Simulation summary

With DD-PBE0 on HSE06 geometries, we obtain for the complex formed by substitutional Ca on the Al site and substitutional Ca on the Al site in wurtzite AlN (charge 0, spin 1, about C1 symmetry, nucleus: Al with 4 N at 1.86 to 1.90 Å, 3.81 Å from the atom with the most spin) (remark: the isotropic part lacks core polarization) an isotropic ²⁷Al hyperfine coupling a of -13.3 MHz and an axial ²⁷Al hyperfine coupling b (A∥ = a + 2b) of 0.37 MHz. With r2SCAN on HSE06 geometries, we obtain for Pd on Al's site in α-Al2O3 (R-3c) (charge -2, spin 1/2, about C1 symmetry, nucleus: Al with 6 O at 1.82 to 2.07 Å, 2.8 Å from the atom with the most spin) (remark: the isotropic part lacks core polarization) an isotropic ²⁷Al hyperfine coupling a of -3.93 MHz and an axial ²⁷Al hyperfine coupling b (A∥ = a + 2b) of 0.76 MHz.